compound	symmetry	system	functional	remark	result
ZrHfO₄	P2₁	Pd on the Hf site (Pd_Hf), an ordered alloy	hybrid DFT (HSE06)	less sure for a partly filled d or f shell; the host's gap may be too narrow	(−4/−3) transition level above the valence band 4.38 eV; (−4/−3) transition level below the conduction band 1.35 eV
alpha-alumina	-	Bi on the Al site, total magnetic moment 1 μB for q = -1 and 0 μB for q = -2	HISS	this method missed its lab check	(−2/−1) double acceptor level above the valence band 7.94 eV; (−2/−1) double acceptor level below the conduction band 1.51 eV
interstitial Mn inside the layer in free-standing monolayer 2H-MoTe2	-	-	rev-vdW-DF2	its spin or shape changed in this method; such values missed their lab check	(0/+1) donor level above the valence band 0.24 eV; (0/+1) donor level below the conduction band 0.87 eV; ε(+1/0) − E_vac -4.84 eV
β-Ga₂O₃	-	native O interstitial (Oᵢ), net spin 1 μB at charge +1 and 0 μB at charge 0	hybrid DFT (HSE06)	-	(0/+1) donor level above the valence band 1.46 eV; (0/+1) donor level below the conduction band 2.75 eV
3C-GaP	-	Mn in an interstitial position (Mnᵢ)	DD-RSH-CAM	a lower state may be missing; less sure for a partly filled d or f shell; this method missed its lab check	(+1/+2) double donor level above the valence band 1.77 eV; (+1/+2) double donor level below the conduction band 0.54 eV; (0/+1) donor level above the valence band 2.11 eV; (0/+1) donor level below the conduction band 0.20 eV
zinc-blende GaAs	F4̄3m	N–Ga complex (N_As–Ga_As), in its lowest form at each charge	hybrid DFT (HSE06)	-	(−2/−1) double acceptor level above the valence band 0.81 eV; pressure coefficient of the (-1/-2) transition level relative to the valence band maximum 14 meV/GPa; shift per unit pressure of the (-1/-2) trap depth measured from the conduction band edge, E_C − E_T 104 meV/GPa
w-AlN	-	Li–Ca complex (Li_Al–Ca_Al), in its lowest form at each charge	DFT (r2SCAN)	its two charges lie on unlike sites or axes; not checked against measurements	(−2/0) transition level above the valence band 0.97 eV; pressure coefficient of the (0/-2) transition level relative to the valence band maximum 3 meV/GPa; shift per unit pressure of the (0/-2) trap depth measured from the conduction band edge, E_C − E_T 39 meV/GPa
monoclinic HfO₂	-	Si–Nb complex (Si_Hf–Nb_Hf), in its lowest form at each charge	DD-r2SCAN	its two charges lie on unlike sites or axes; not checked against measurements	(−1/0) acceptor level above the valence band 4.80 eV; pressure coefficient of the (0/-1) transition level relative to the valence band maximum -18 meV/GPa; shift per unit pressure of the (0/-1) trap depth measured from the conduction band edge, E_C − E_T 26 meV/GPa
hexagonal La2O3	P-3m1	B on La's site	DD-RSH-CAM	r2SCAN misplaces the host's 4f levels; the host's gap may be too wide	(−1/0) acceptor level above the valence band 5.42 eV; (−1/0) acceptor level below the conduction band 0.81 eV
3R-MoS2	R3m	Pt on Mo's site	r2SCAN+rVV10 with HSE06 band edges	spin-orbit coupling matters here, and is left out; less sure for a partly filled d or f shell; a charge may not be stable	(−2/−1) double acceptor level above the valence band 1.27 eV; (−2/−1) double acceptor level below the conduction band 0.16 eV
Rh interstitial in a-Ta₃N₅	-	mean over cells' lowest sites	r2SCAN+rVV10 on r2SCAN geometries	not checked against measurements; a learned potential made the glass; charge or spin leaves the guest in some cells; a charge between them is left out, as it didn't stay on the guest	(−1/+1) transition level above the valence band 1.36 eV
β-Si₃N₄	-	O–O complex (Oᵢ–Oᵢ), net spin 0 μB at charge 0 and 1 μB at charge -1, in a metastable form at charge -1	hybrid DFT (HSE06)	-	(−1/0) acceptor level above the valence band 2.13 eV; (−1/0) acceptor level below the conduction band 3.64 eV